{"formula": "Pt3Sn/Pt(111), 150 °C", "xc": "VASP (RPBE)", "lowest second-layer exchange energy [eV]": 0.31, "desorption T [K]": 347, "CO surface coverage [ML]": 0.25}
{"formula": "Pt-covered Rh(111) strained by −2% at a temperature of 150 °C and a pressure of 10000 Pa", "xc": "RPBE", "lowest second-layer exchange energy [eV]": 0.46, "energy barrier for O + H [eV]": 0.78, "activation barrier for OH + H [eV]": 0.21}
{"formula": "Ag3Au/Ag(111) (T = 400 °C, p = 10000 Pa)", "xc": "Our DFT code (PBE)", "lowest second-layer exchange energy [eV]": 0.10, "energy barrier for O + H [eV]": 0.64, "activation barrier for OH + H [eV]": 0.62, "log₁₀ of the cleaning time t_clean in s": -0.09}
{"formula": "Os/Ni/Rh(111) surface (T = 85 °C, p = 10000 Pa)", "xc": "RPBE", "lowest second-layer exchange energy [eV]": -0.24, "energy barrier for O + H [eV]": 1.59, "activation barrier for OH + H [eV]": 0.92}
{"formula": "Pt/Ru/Ir(111) surface strained by +2% and held at 50 °C", "xc": "VASP (RPBE)", "lowest second-layer exchange energy [eV]": 0.65, "energy of CO adsorption [eV]": -1.06, "stretching frequency ν(C–O) for top-site CO [1/cm]": 2069}
{"formula": "Ag3Pd/Pd(111) at −1% strain, 170 °C, 2 Pa", "xc": "Our DFT code (PBE)", "lowest second-layer exchange energy [eV]": 0.13, "energy barrier for O + H [eV]": 0.73, "log₁₀ of the cleaning time t_clean in s": -1.40}
{"formula": "(111) surface of iridium", "xc": "RPBE", "lowest second-layer exchange energy [eV]": 0.00, "OH scaling-relation residual [eV]": 0.18, "dissolution potential (E_diss) [V]": 1.16}
{"formula": "Rh(111)-supported Cu3Rh overlayer (strain −2%)", "xc": "VASP (RPBE)", "lowest second-layer exchange energy [eV]": 0.24, "OH scaling-relation residual [eV]": -0.06, "η(ORR) [V]": 1.25, "overpotential for HER [V]": 0.19}
{"formula": "layer of Ag3Pt on the (0001) face of rhenium (strain −1.4%, temperature 90 °C)", "xc": "VASP (RPBE)", "lowest second-layer exchange energy [eV]": 0.90, "energy of CO adsorption [eV]": -1.35, "adsorbate–substrate stretch frequency of on-top CO [1/cm]": 448, "stretching frequency ν(C–O) for top-site CO [1/cm]": 2032}
{"formula": "Rh overlayer on Ir(111) (−2% applied strain)", "xc": "RPBE", "lowest second-layer exchange energy [eV]": 0.03, "OH scaling-relation residual [eV]": 0.03}
{"formula": "Rh(111) surface at a temperature of 85 °C and a pressure of 100 Pa", "xc": "RPBE", "lowest second-layer exchange energy [eV]": 0.00, "energy barrier for O + H [eV]": 1.20, "activation barrier for OH + H [eV]": 0.82}
{"formula": "−1.5% strained Pt3Au/Os(0001) surface at 10000 Pa and 105 °C", "xc": "RPBE", "lowest second-layer exchange energy [eV]": 1.69, "energy barrier for O + H [eV]": 0.80, "activation barrier for OH + H [eV]": 0.32}
{"formula": "Os3Au/Os(0001), 275 °C, 1000 Pa", "xc": "RPBE", "lowest second-layer exchange energy [eV]": 2.28, "energy barrier for O + H [eV]": 1.73, "activation barrier for OH + H [eV]": 1.03}
{"formula": "layer of Pt3Sn on the (0001) face of ruthenium (strain +2%, temperature 200 °C)", "xc": "RPBE", "lowest second-layer exchange energy [eV]": 1.13}
{"formula": "(111) surface of platinum strained by +2% and held at 270 °C under a pressure of 10000 Pa", "xc": "RPBE", "lowest second-layer exchange energy [eV]": 0.00, "activation barrier for OH + H [eV]": 0.30}
{"formula": "Pd overlayer on Ru(0001) at a temperature of 250 °C and a pressure of 100 Pa", "xc": "RPBE", "lowest second-layer exchange energy [eV]": 1.26, "energy barrier for O + H [eV]": 0.85, "activation barrier for OH + H [eV]": 0.58}
{"formula": "Pd3Ag/Ru(0001) at +2% strain, 120 °C", "xc": "Our DFT code (PBE)", "lowest second-layer exchange energy [eV]": 1.60, "adsorbate–substrate stretch frequency of on-top CO [1/cm]": 426, "stretching frequency ν(C–O) for top-site CO [1/cm]": 2049}
{"formula": "Cu-covered Ru(0001) strained by −1% at a temperature of 200 °C and a pressure of 10 Pa", "xc": "VASP (RPBE)", "lowest second-layer exchange energy [eV]": 1.31, "energy barrier for O + H [eV]": 1.02, "log₁₀ of the cleaning time t_clean in s": 0.92}
{"formula": "Pd(111)-supported Pd3Au overlayer (strain −2%)", "xc": "VASP (RPBE)", "lowest second-layer exchange energy [eV]": 0.42, "OH scaling-relation residual [eV]": 0.24, "η(ORR) [V]": 0.591, "overpotential for HER [V]": 0.22}
{"formula": "layer of Cu3Pd on the (0001) face of ruthenium (strain +0.8%, temperature 90 °C)", "xc": "VASP (RPBE)", "lowest second-layer exchange energy [eV]": 1.42, "energy of CO adsorption [eV]": -1.05, "adsorbate–substrate stretch frequency of on-top CO [1/cm]": 409, "stretching frequency ν(C–O) for top-site CO [1/cm]": 2056}
{"formula": "Pd(111), 0 °C", "xc": "Our DFT code (PBE)", "lowest second-layer exchange energy [eV]": 0.00, "energy of CO adsorption [eV]": -2.03, "adsorbate–substrate stretch frequency of on-top CO [1/cm]": 460, "stretching frequency ν(C–O) for top-site CO [1/cm]": 2059}
{"formula": "layer of Pd3Au on the (0001) face of rhenium (strain −0.5%, temperature 180 °C)", "xc": "RPBE", "lowest second-layer exchange energy [eV]": 1.22, "energy of CO adsorption [eV]": -0.892}